Simulation summary

Q: What does rSCAN give for a freestanding sheet of SnPbSSe (remark: doubtful: it includes the strain energy of another functional's geometry)?
A: The E_mix (reference: Sn₂SSe and Pb₂SSe sheets of the same type) is -3.796 meV atom⁻¹.